DFT results

Crystal  Case  Functional  Remark  E_t − E_v (+5/+4), a-In2O3 [eV]
O-vacancy defect with NH added, near the a-HfO2/a-In2O3 heterointerface  z = 2.4 Å into amorphous In2O3, with z = 0 at interface 1  HISS  one site in one model; a metastable level in HSE06; the glass itself may hold the carrier; the passivant doesn't stay bonded at the defect; the defect moves or rebonds away from this site; includes a wider rearrangement of the stack; the same calculation in HSE06 missed its lab check  2.06